{"formula": "diamond-cubic Ge", "sg": "Fd-3m", "case": "Gd on Ge's site", "xc": "DD-RSH-CAM", "d_NN(Gd–Ge) at q = +1 [angstrom]": 2.74, "Δr(Gd) from the lattice site, q = +1 [angstrom]": 1.22, "d_NN(Gd–Ge) at q = 0 [angstrom]": 2.76, "Δr(Gd) from the lattice site, q = 0 [angstrom]": 1.17, "d_NN(Gd–Ge) at q = -1 [angstrom]": 2.79, "Δr(Gd) from the lattice site, q = -1 [angstrom]": 1.18}
{"formula": "α-quartz SiO2(10-10) with 7.6 vicinal silanols per nm²", "case": "recoil ejection of H from the surface, outermost H atom with 1 H-O bond to the surface, recoil along the outward surface normal, 1.31 nm² cell, 0 K", "xc": "HSE06 on r2SCAN geometries", "remark": "not checked against measurements", "unrelaxed binding energy of H (cost of removal as a neutral atom, all atoms fixed) [eV]": 5.82}
{"formula": "zinc-blende BP", "sg": "F-43m", "case": "Mo on B's site, charge -1, no free-carrier scattering, 1e20 defects/cm³", "xc": "PBEsol (partly with r2SCAN force constants) + T-matrix and Boltzmann transport", "remark": "the same calculation in r2SCAN missed its lab check on dopants that give free carriers; from a small supercell, whose images affect the defect strongly", "avg. phonon-defect scattering rate (ΔIFC only, f = 1.5 THz) [ns⁻¹]": 0.11, "avg. phonon-defect scattering rate (ΔIFC only, f = 2 THz) [ns⁻¹]": 0.33, "avg. phonon-defect scattering rate (ΔIFC only, f = 3 THz) [ns⁻¹]": 1.8, "avg. phonon-defect scattering rate (ΔIFC only, f = 4 THz) [ns⁻¹]": 6.6, "avg. phonon-defect scattering rate (ΔIFC only, f = 6 THz) [ns⁻¹]": 210, "avg. phonon-defect scattering rate (ΔIFC only, f = 8 THz) [ns⁻¹]": 160}
{"formula": "monoclinic HfO2", "sg": "P2_1/c", "case": "cobalt substitutional on hafnium (Co_{Hf}), charge 0, spin 5/2, about C1 symmetry, nucleus: O with 1 Co at 1.85 Å and 2 Hf at 2.09 to 2.16 Å, 1.85 Å from the atom with the most spin", "xc": "HSE", "remark": "a lower, rearranged state exists", "¹⁷O isotropic hyperfine coupling constant [MHz]": -17.9, "electron–nuclear dipolar coupling constant T for ¹⁷O (A∥ = A_iso + 2T) [MHz]": 3.66, "¹⁷O quadrupole coupling constant [MHz]": -1.98, "asymmetry parameter η": 0.77, "local spin population from Voronoi analysis [electrons]": 0.313, "s-projected spin magnetization within the atom's PAW sphere [electrons]": 0.012}